First-principles data

[DFT (r2SCAN)] Co2AsP [Pmn21]: electrons per atom (filled shells, P 3p) = 3.6, band centre from the Fermi level (filled shells, P 3p) = -5.24 eV
[r²SCAN+rVV10] triclinic C₁₃H₁₄N₆O₃ [P-1, No. 2]: electrons per atom (filled shells, N 2p) = 3.0, band centre from the valence band top (filled shells, N 2p) = -4.93 eV
[DFT (r2SCAN)] tetragonal ZnRhHfSc [P4mm, No. 99]: electrons per atom (filled shells, Sc 3d) = 1.9, band centre from the Fermi level (filled shells, Sc 3d) = -2.04 eV, electrons per atom (filled shells, Hf 5d) = 3.2, band centre from the Fermi level (filled shells, Hf 5d) = -2.51 eV, electrons per atom (filled shells, Rh 4d) = 8.3, band centre from the Fermi level (filled shells, Rh 4d) = -3.11 eV
[DFT (r2SCAN)] rhombohedral PbZrB₂O₆ [R-3c, No. 167]: electrons per atom (filled shells, B 2p) = 1.0, band centre from the valence band top (filled shells, B 2p) = -4.69 eV, electrons per atom (filled shells, O 2p) = 4.9, band centre from the valence band top (filled shells, O 2p) = -3.02 eV
[DFT (r2SCAN)] cubic AlZrAg₂ [Fm-3m, No. 225]: electrons per atom (filled shells, Ag 4d) = 9.7, band centre from the Fermi level (filled shells, Ag 4d) = -5.93 eV, electrons per atom (filled shells, Zr 4d) = 3.2, band centre from the Fermi level (filled shells, Zr 4d) = -2.65 eV, electrons per atom (filled shells, Al 3p) = 2.8, band centre from the Fermi level (filled shells, Al 3p) = -3.28 eV
[r²SCAN+rVV10] triclinic C₁₁H₁₈INO [P-1, No. 2]: electrons per atom (filled shells, N 2p) = 2.9, band centre from the valence band top (filled shells, N 2p) = -7.38 eV, electrons per atom (filled shells, I 5p) = 5.7, band centre from the valence band top (filled shells, I 5p) = -0.53 eV
[DFT (r2SCAN)] monoclinic Ga₃NiZr₃ [C2/m, No. 12]: electrons per atom (filled shells, Ga 4p) = 2.5, band centre from the Fermi level (filled shells, Ga 4p) = -2.45 eV
[r²SCAN+U] trigonal MnCaTeO₆ [P-31c, No. 163]: electrons per atom (filled shells, O 2p) = 5.0, band centre from the valence band top (filled shells, O 2p) = -2.21 eV
[DFT (r2SCAN)] orthorhombic Ag₂Pd₃Mn [Cmmm, No. 65]: electrons per atom (filled shells, Mn 3d) = 5.4, band centre from the Fermi level (filled shells, Mn 3d) = -3.11 eV, electrons per atom (filled shells, Pd 4d) = 9.5, band centre from the Fermi level (filled shells, Pd 4d) = -2.38 eV, electrons per atom (filled shells, Ag 4d) = 9.8, band centre from the Fermi level (filled shells, Ag 4d) = -4.40 eV
[DFT (r2SCAN)] Y2Ni4AlGe3 [P-4m2]: electrons per atom (filled shells, Y 4d) = 2.1, band centre from the Fermi level (filled shells, Y 4d) = -2.67 eV, electrons per atom (filled shells, Ni 3d) = 8.9, band centre from the Fermi level (filled shells, Ni 3d) = -2.10 eV, electrons per atom (filled shells, Al 3p) = 2.3, band centre from the Fermi level (filled shells, Al 3p) = -3.60 eV
[DFT (r2SCAN)] monoclinic Mo₂BaH₈ [Cm, No. 8]: electrons per atom (filled shells, Ba 5p) = 6.0, band centre from the Fermi level (filled shells, Ba 5p) = -14.06 eV, electrons per atom (filled shells, Mo 4d) = 5.3, band centre from the Fermi level (filled shells, Mo 4d) = -3.51 eV, electrons per atom (filled shells, H 1s) = 1.2, band centre from the Fermi level (filled shells, H 1s) = -5.43 eV
[DFT (r2SCAN)] CaRh2Al2 [P4/mbm]: electrons per atom (filled shells, Rh 4d) = 8.6, band centre from the Fermi level (filled shells, Rh 4d) = -2.76 eV, electrons per atom (filled shells, Al 3p) = 2.3, band centre from the Fermi level (filled shells, Al 3p) = -3.51 eV
[r²SCAN+rVV10] monoclinic Al(OH)₂I·2H₂O [C2/c, No. 15]: electrons per atom (filled shells, I 5p) = 5.6, band centre from the valence band top (filled shells, I 5p) = -0.39 eV
[r²SCAN+rVV10] orthorhombic ULiRbSe₃ [Cmcm, No. 63]: electrons per atom (filled shells, Rb 4p) = 6.0, band centre from the valence band top (filled shells, Rb 4p) = -10.93 eV, electrons per atom (filled shells, U 6d) = 2.4, electrons per atom (filled shells, U 5f) = 2.9, band centre from the valence band top (filled shells, U 5f) = -0.66 eV, electrons per atom (filled shells, Se 4p) = 4.7
[DFT (r2SCAN)] ScFe3Si2 [P6/mmm]: electrons per atom (filled shells, Sc 3d) = 1.9, band centre from the Fermi level (filled shells, Sc 3d) = -2.05 eV, electrons per atom (filled shells, Fe 3d) = 6.9, band centre from the Fermi level (filled shells, Fe 3d) = -2.62 eV, electrons per atom (filled shells, Si 3p) = 3.1, band centre from the Fermi level (filled shells, Si 3p) = -4.18 eV
[DFT (r2SCAN)] tetragonal GaRuHfSc [P4mm, No. 99]: electrons per atom (filled shells, Ga 4s) = 1.2, band centre from the Fermi level (filled shells, Ga 4s) = -7.02 eV, electrons per atom (filled shells, Ga 4p) = 2.4, band centre from the Fermi level (filled shells, Ga 4p) = -2.94 eV